Calculated properties

crystal  symmetry  functional  heat of formation [eV/atom]
Ti₄PtCu  P4/mmm, No. 123  r2SCAN meta-GGA  -0.42